Compound & Space group & Theory & Calculated band gap E_g [eV] \\
\hline
orthorhombic LiCuZrS3 & Cmcm & hybrid DFT (HSE06) & 1.31 \\
monoclinic LuCuSe2 & P2/m & hybrid DFT (HSE06) & 1.68 \\